Calculations on the point defect Se_{S}⁰ (site 3 of 4) in a sheet of HfSn2S4Se2 (27-atom supercell) with PBE yield a distance between the outermost atomic planes of 3.358 Å, an average outward displacement of the defect's nearest neighbors of 0.014 Å and a largest atomic shift in the host crystal of 0.104 Å.
Calculations on LaScSb (100) [No. 139] (slab thickness = 4.5 Å) with PBE yield an electronic DOS in a window of about ±0.2 eV centered on the Fermi energy of 1.804 states/eV per atom.